Within r2SCAN and r2SCAN+rVV10, SrAsS3 (P21/c) is found to have a highest polar longitudinal frequency of 460 cm-1. C7H3N2NaO6 (#152) was studied in r2SCAN and r2SCAN+rVV10, where its highest polar longitudinal frequency equals 3246 cm-1. Within r²SCAN, PrCuSe2 (#14) is found to have a highest polar longitudinal frequency of 214 cm-1. NaGaBr4 (#62) was studied in r2SCAN and r2SCAN+rVV10, where its highest polar longitudinal frequency equals 304 cm-1. Within r²SCAN, MgSeO4 (#63) is found to have a highest polar longitudinal frequency of 993 cm-1. ordered Ba0.5Sr0.5WO4 (#119) was studied in r²SCAN, where its highest polar longitudinal frequency equals 919 cm-1. Sr2LaTaO6 (#14) was studied in r²SCAN, where its highest polar longitudinal frequency equals 666 cm-1. Within r²SCAN, ThAgPO (#129) is found to have a highest polar longitudinal frequency of 566 cm-1.